formula; space group; system; functional; remark; result; measured
Ti4InAlC2; P-6m2; -; PBE+SOC; -; average DOS within approximately ±0.2 eV of the Fermi level 0.317 states/eV per atom; -
Pt3Cu3Al2; R-3m, rhombohedral; -; PBE; -; average DOS within approximately ±0.2 eV of the Fermi level 0.298 states/eV per atom; -
NbWMo5; Fmm2, orthorhombic; [001] axis strained uniaxially by +1.6%; AM05; -; average DOS within approximately ±0.2 eV of the Fermi level 0.519 states/eV per atom; -
Cu2Bi2PNCl2; R3m, rhombohedral; external pressure of 1.5 GPa; LDA; -; average DOS within approximately ±0.2 eV of the Fermi level 0.537 states/eV per atom; -
B2 CoFe; -; -; WC; -; "average DOS within approximately ±0.2 eV of the Fermi level 0.679 states/eV per atom; average Fermi velocity 4.013 10⁵ m/s; DOS spin polarization near EF -54.49 %; largest local spin magnetic moment μ_spin 2.765 μB"; ordered moment 2.9 μB (for Fe)
Ti3MoSi4; Pm, monoclinic; -; SCAN; -; average DOS within approximately ±0.2 eV of the Fermi level 0.546 states/eV per atom; -
FeNbS2Se2; P-6m2, hexagonal; -; rVV10; -; "average DOS within approximately ±0.2 eV of the Fermi level 0.708 states/eV per atom; DOS spin polarization near EF -16.71 %; largest local spin magnetic moment μ_spin 1.631 μB"; -
Ca3BaO; Pm-3m, cubic; -; revTPSS; -; average DOS within approximately ±0.2 eV of the Fermi level 0.659 states/eV per atom; -
Pb; Fm-3m; -; r2SCAN; -; "average DOS within approximately ±0.2 eV of the Fermi level 0.487 states/eV per atom; average Fermi velocity 14.54 10⁵ m/s"; -
Sb2AlP2As; P3m1, trigonal; -; PBEsol; -; average DOS within approximately ±0.2 eV of the Fermi level 0.091 states/eV per atom; -
Co3Pd3In2Bi2; Pmm2, orthorhombic; -; revPBE; -; "average DOS within approximately ±0.2 eV of the Fermi level 0.746 states/eV per atom; DOS spin polarization near EF -27.84 %; largest local spin magnetic moment μ_spin 1.385 μB"; -
Ru2NiAl3; Cmmm; -; LDA; doubtful: the average over energy may be far from the value at the Fermi level itself, and can even change the other way; average DOS within approximately ±0.2 eV of the Fermi level 0.248 states/eV per atom; -
Hf2TiNbN4; Pmmm, orthorhombic; biaxial ε∥ = -2%, (100) plane; PBEsol; -; "average DOS within approximately ±0.2 eV of the Fermi level 0.367 states/eV per atom; strain energy 15.71 meV per atom; ⟨σ∥⟩ (tension positive) -11.96 GPa"; -
Pt3Au; Pm-3m, cubic; using the Fe3Au cell parameters; WC; doubtful; average DOS within approximately ±0.2 eV of the Fermi level 0.859 states/eV per atom; -
CaNi2As2; I4/mmm; -; r2SCAN; -; average DOS within approximately ±0.2 eV of the Fermi level 0.489 states/eV per atom; -
hexagonal WN; P-6m2, hexagonal; -; PBEsol; -; "average DOS within approximately ±0.2 eV of the Fermi level 0.492 states/eV per atom; average Fermi velocity 7.331 10⁵ m/s"; -
CrB-type VB; Cmcm, orthorhombic; biaxial ε∥ = -0.75%, (001) plane; PBEsol; -; "average DOS within approximately ±0.2 eV of the Fermi level 0.300 states/eV per atom; average Fermi velocity 3.918 10⁵ m/s"; -
hcp Nb; -; -; optB88-vdW; -; "average DOS within approximately ±0.2 eV of the Fermi level 1.421 states/eV per atom; average Fermi velocity 4.706 10⁵ m/s"; -
PdIn4; C2/m, monoclinic; -; PBEsol; -; average DOS within approximately ±0.2 eV of the Fermi level 0.374 states/eV per atom; -
PbTiCSn; Pmm2, orthorhombic; -; LDA; -; average DOS within approximately ±0.2 eV of the Fermi level 0.577 states/eV per atom; -
MnPt3; Pm-3m, cubic; using the MnCo3 cell parameters; LDA; -; "average DOS within approximately ±0.2 eV of the Fermi level 1.078 states/eV per atom; largest local spin magnetic moment μ_spin 0.000 μB"; unstrained MnPt3 (Cu3Au type, Pm-3m): ordered moment 3.6 μB (for Mn, 77 K, atomically ordered)
WC-type MoN; P-6m2, hexagonal; -; PBE; -; "average DOS within approximately ±0.2 eV of the Fermi level 0.559 states/eV per atom; average Fermi velocity 6.122 10⁵ m/s"; -
Ta3CP2; R32, rhombohedral; -; BLYP; -; average DOS within approximately ±0.2 eV of the Fermi level 0.717 states/eV per atom; -
delta′-NbN; -; -; AM05; -; "average DOS within approximately ±0.2 eV of the Fermi level 0.316 states/eV per atom; average Fermi velocity 4.124 10⁵ m/s"; -
InGaTe2; R-3m, rhombohedral; -; r2SCAN; -; "average DOS within approximately ±0.2 eV of the Fermi level 0.413 states/eV per atom; average Fermi velocity 9.248 10⁵ m/s"; -
IrIn; Pm-3m, cubic; biaxial ε∥ = +2%, (001) plane; r2SCAN; -; "average DOS within approximately ±0.2 eV of the Fermi level 0.550 states/eV per atom; average Fermi velocity 3.671 10⁵ m/s"; -
VTiSi4; F222; -; optB88-vdW; -; average DOS within approximately ±0.2 eV of the Fermi level 0.333 states/eV per atom; -
PbHg3SeTe3; P4/mmm; -; r2SCAN; doubtful; average DOS within approximately ±0.2 eV of the Fermi level 0.402 states/eV per atom; -
B2 ZrRu; Pm-3m, cubic; external pressure of 5 GPa; MS2; -; "average DOS within approximately ±0.2 eV of the Fermi level 0.272 states/eV per atom; average Fermi velocity 7.265 10⁵ m/s"; -
fluorite-type LaH2; Fm-3m; -; PBE; -; "average DOS within approximately ±0.2 eV of the Fermi level 0.315 states/eV per atom; average Fermi velocity 5.157 10⁵ m/s"; -
Ta4Nb2N3; C2/m, monoclinic; -; PBEsol; -; average DOS within approximately ±0.2 eV of the Fermi level 0.365 states/eV per atom; -
FeTe; -; 2D sheet, using the FeSe cell parameters; r2SCAN; doubtful; "average DOS within approximately ±0.2 eV of the Fermi level 0.644 states/eV per atom; DOS spin polarization near EF 12.27 %"; -